r2SCAN+D4 predicts that tetragonal ordered ZnS₀.₇₅Te₀.₂₅ [I4̄2m] has an average electronic part of the relative permittivity of 6.096, a polarization-averaged long-wavelength refractive index of 2.469 and a ne − no of 0.010.

HSE gives hexagonal Ca₂Cu₂SiGe [P6̄m2] (remark: doubtful: it relaxed to a cell whose proportions differ from the given one's by over 8%) an atomic volume of 20.9 Å³ per atom.